Computed values

When Zn3N2 [P-3m1] is calculated with r2SCAN+D3(BJ)-ATM, the density of states within about 0.2 eV of the Fermi level is 0.022 states/eV per atom.
When PuRh₃ [Pm3̄m] (biaxially strained by +3.6% in the (111) plane) is calculated with DFT-r2SCAN, the mean Fermi velocity is 1.496 10⁵ m/s and the mean in-plane stress, positive in tension is 8.835 GPa.
When LaPtO4 [P-1] is calculated with DFT-PBEsol, the formation energy is -1.57 eV/atom.
When C4H5IN2O [P-1] is calculated with HSE06+BSE, the binding energy of the lowest direct exciton is 1.738 eV, the energy of the lowest bright exciton is 3.894 eV and the refractive index at 589 nm with excitons is 1.903.
We ran MACE-MPA-0 (machine-learned potential) on CrIr₃La₂P₄ [P4̄m2] and found that its formation energy is -1.00 eV/atom.
We ran DFT-PBEsol on InPTeZn [R3m] and found that its computed smallest direct gap is 0.484 eV.
When Hf₄N₄Zr [I4/m] (biaxially strained by -1% in the (001) plane) is calculated with DFT-HSE06 (remark: doubtful: the average over energy may be far from the value at the Fermi level itself, and can even change the other way), the density of states within about 0.2 eV of the Fermi level is 0.366 states/eV per atom.
When Ag₃S₃TeV [R3m] is calculated with rSCAN, the computed smallest direct gap is 0.979 eV.
We ran DFT (LDA) on Cu₇Ni₂Sn₃ [P3m1] (remark: doubtful: it includes the strain energy of another functional's geometry) and found that its formation energy is 0.01 eV/atom.
When Ba₂FeO₆Sc [P4/mmm] (120-degree spiral spin configuration) is calculated with rVV10, the largest spin moment on one atom is 2.397 μB.
We ran r2SCAN+SOC on InScSi₂ [P3̄m1] and found that its computed band gap is 0.00 eV.
When AlBa [P1̄] is calculated with DFT-PBEsol, the elastic Debye temperature is 187.0 K.
We ran vdW-DF-cx on SSc₄Se₃Te₂ [R3m] and found that its mean electron effective mass is 0.68 m_e.
We ran DFT-r2SCAN on Hf₈Pt [I4/mmm] and found that its volume is 20.9 Å³/atom.
When Au₂Mg₃Zn [Cmmm] (-3% axial strain in the [010] direction) is calculated with TPSS (remark: doubtful: the k-mesh, or the interpolation on it, may be too coarse), the density of states within about 0.2 eV of the Fermi level is 0.264 states/eV per atom.
We ran DFT-r2SCAN on O₃RhSr [P6₃/mmc] (remark: doubtful) and found that its extinction coefficient at 193 nm is 1.383.
We ran r2SCAN+rVV10 on S₃Se₃SnTi₂ [P3m1] and found that its lattice constant a is 3.570 Å, its lattice constant c is 17.96 Å, its density is 4.586 g/cm³, its mean distance to the nearest neighbour is 2.529 Å, its shortest distance from Se to its first shell of neighbours is 2.557 Å and its longest distance from Se to its first shell of neighbours is 2.582 Å.
When C₆H₄ClNO [P2₁] (biaxially strained by +1% in the (100) plane) is calculated with rev-vdW-DF2 (remark: doubtful), the hole mass (harmonic mean over directions) is 3.182 m_e.
We ran DFT-HSE06 on Ag₂CdO₄Pb [P2/m] and found that its computed band gap is 0.00 eV.
When Co₂HfSi₂ [I4/mmm] is calculated with DFT-r2SCAN (remark: doubtful: the average over energy may be far from the value at the Fermi level itself, and can even change the other way), the density of states within about 0.2 eV of the Fermi level is 0.431 states/eV per atom.
We ran DFT-PBEsol on wolframite-type InVO4 [P2/c] (+1% biaxial strain in the (100) plane) (remark: doubtful) and found that its mean electron effective mass is 2.37 m_e.
When GePt₃Si₂Ti₃ [P6̄] is calculated with MACE-MPA-0 (machine-learned potential) (remark: without LO-TO splitting), the highest zone-center phonon frequency is 377 cm-1.
When CdCoRhTi [F4̄3m] is calculated with DFT-r2SCAN, the density of states within about 0.4 eV of the Fermi level is 0.389 states/eV per atom.
We ran DFT-r2SCAN on MnRu [Pm3̄m] (fixed MnFe cell) and found that its net magnetic moment is 1.55 μB/atom.